Computed values

hexagonal ordered Ba$_{0.5}$Sr$_{0.5}$GaGe [P6$_3$/mmc]
functional: r²SCAN
real permittivity ε′ at 633 nm: 11
imaginary relative permittivity (2nk) at 633 nm: 13

tetragonal Sc$_5$Ir$_4$Ga [P4/mmm]
functional: r²SCAN
real permittivity ε′ at 633 nm: -7.7
imaginary relative permittivity (2nk) at 633 nm: 16

orthorhombic V$_5$Sb [Cmmm]
functional: r²SCAN
real permittivity ε′ at 633 nm: 5.7
imaginary relative permittivity (2nk) at 633 nm: 21

orthorhombic LaPtAl$_3$ [Pnma]
functional: r²SCAN
real permittivity ε′ at 633 nm: 2.9
imaginary relative permittivity (2nk) at 633 nm: 21

BaNbRhAs2 [I-4m2]
functional: r²SCAN
real permittivity ε′ at 633 nm: 14
imaginary relative permittivity (2nk) at 633 nm: 10

orthorhombic BaLaCuSi$_3$ [Fmmm]
functional: r²SCAN
real permittivity ε′ at 633 nm: 7.6
imaginary relative permittivity (2nk) at 633 nm: 16

hexagonal ScAgZn$_4$ [P6/mmm]
functional: r²SCAN
real permittivity ε′ at 633 nm: -7.2
imaginary relative permittivity (2nk) at 633 nm: 14

orthorhombic LaPd$_6$Au$_5$ [Immm]
functional: r²SCAN
real permittivity ε′ at 633 nm: -2.3
imaginary relative permittivity (2nk) at 633 nm: 20

RhCu4Zn [C2/m]
functional: r²SCAN
real permittivity ε′ at 633 nm: -7.7
imaginary relative permittivity (2nk) at 633 nm: 29

monoclinic ordered ScRhGa$_{1.5}$Al$_{0.5}$ [Cm]
functional: r²SCAN
real permittivity ε′ at 633 nm: -3.1
imaginary relative permittivity (2nk) at 633 nm: 15

tetragonal YZr$_2$Ni [P4mm]
functional: r²SCAN
real permittivity ε′ at 633 nm: -5.3
imaginary relative permittivity (2nk) at 633 nm: 21

monoclinic Ti$_6$TaMo$_2$ [C2/m]
functional: r²SCAN
real permittivity ε′ at 633 nm: -1.5
imaginary relative permittivity (2nk) at 633 nm: 22

cubic MoCr$_2$ [Fd$\bar{3}$m]
functional: r²SCAN
real permittivity ε′ at 633 nm: 5.1
imaginary relative permittivity (2nk) at 633 nm: 44

orthorhombic Y$_2$Cu$_2$Ga [Immm]
functional: r²SCAN
real permittivity ε′ at 633 nm: -10
imaginary relative permittivity (2nk) at 633 nm: 16

hexagonal Ti$_6$Ge$_2$As [P$\bar{6}$2m]
functional: r²SCAN
real permittivity ε′ at 633 nm: -6.3
imaginary relative permittivity (2nk) at 633 nm: 17

orthorhombic V$_7$Ga$_3$H$_2$ [Cmmm]
functional: r²SCAN
real permittivity ε′ at 633 nm: -2.4
imaginary relative permittivity (2nk) at 633 nm: 25

monoclinic Au$_5$In$_2$ [C2/m]
functional: r²SCAN
real permittivity ε′ at 633 nm: -22
imaginary relative permittivity (2nk) at 633 nm: 19

tetragonal Tl$_4$As [P4/nbm]
functional: r2SCAN+rVV10
real permittivity ε′ at 633 nm: -3.7
imaginary relative permittivity (2nk) at 633 nm: 26

hexagonal SrPd$_3$Si$_2$ [P6/mmm]
functional: r²SCAN
real permittivity ε′ at 633 nm: -4.6
imaginary relative permittivity (2nk) at 633 nm: 11

orthorhombic La4AgSnO [Cmcm]
functional: r²SCAN
real permittivity ε′ at 633 nm: -1.8
imaginary relative permittivity (2nk) at 633 nm: 12

monoclinic CaPtSi [P2$_1$/c]
functional: r²SCAN
real permittivity ε′ at 633 nm: -1.8
imaginary relative permittivity (2nk) at 633 nm: 19

tetragonal La$_4$YBi$_5$ [I4/m]
functional: r2SCAN+rVV10
real permittivity ε′ at 633 nm: 10
imaginary relative permittivity (2nk) at 633 nm: 10

Sc3Mg4Pd4 [Immm]
functional: r²SCAN
real permittivity ε′ at 633 nm: -10
imaginary relative permittivity (2nk) at 633 nm: 10

BaSrIn2 [P4/mmm]
functional: r²SCAN
real permittivity ε′ at 633 nm: -4.6
imaginary relative permittivity (2nk) at 633 nm: 14

tetragonal ZrPdCu [I4mm]
functional: r²SCAN
real permittivity ε′ at 633 nm: 10
imaginary relative permittivity (2nk) at 633 nm: 20

orthorhombic Ba$_2$Zn$_3$ [Cmce]
functional: r²SCAN
real permittivity ε′ at 633 nm: -3.8
imaginary relative permittivity (2nk) at 633 nm: 15

hexagonal BaZn$_2$Ga$_3$ [P6/mmm]
functional: r²SCAN
real permittivity ε′ at 633 nm: -10
imaginary relative permittivity (2nk) at 633 nm: 21

trigonal GeSiTe$_3$ [P$\bar{3}$1m]
functional: r2SCAN+rVV10
real permittivity ε′ at 633 nm: 12
imaginary relative permittivity (2nk) at 633 nm: 7.7

orthorhombic CaLaNiRh [Amm2]
functional: r²SCAN
real permittivity ε′ at 633 nm: 1.6
imaginary relative permittivity (2nk) at 633 nm: 19

rhombohedral Sr$_2$Ca$_2$Au$_3$ [R$\bar{3}$m]
functional: r²SCAN
real permittivity ε′ at 633 nm: -9.0
imaginary relative permittivity (2nk) at 633 nm: 4.9

orthorhombic PtSbS [Pca2$_1$]
functional: r²SCAN
real permittivity ε′ at 633 nm: 6.0
imaginary relative permittivity (2nk) at 633 nm: 19

tetragonal TiW$_6$Cr [P4/mmm]
functional: r²SCAN
real permittivity ε′ at 633 nm: -1.5
imaginary relative permittivity (2nk) at 633 nm: 27